Calculated properties

formula; space group; case; theory; result
vanadium diselenide; R3m, No. 160; two-dimensional crystal, 1L; r²SCAN+D3(BJ); "mean nearest-neighbor separation 2.490 Å; separation of the outermost nuclei along the surface normal 3.167 Å; a-axis length 3.330 Å"
ScRhCoIn (110) surface; F-43m, No. 216; film thickness 8.8 Å; r²SCAN; "mean nearest-neighbor separation 2.601 Å; slab thickness between the outermost nuclei 7.151 Å; shortest interatomic contact 2.501 Å"